Within r2SCAN, Sr4ZnO5 (space group Pmn21) is found to have an energy of formation of -2.69 eV/atom. Ge2MoN4 (space group P63) was studied in r2SCAN, where its energy of formation equals 0.03 eV/atom. Within r2SCAN+rVV10, Co2NbMoS6 (space group C2/m) is found to have an energy of formation of -0.87 eV/atom. CaZnSnN2 (space group P21/m) was studied in r2SCAN, where its energy of formation equals -0.56 eV/atom.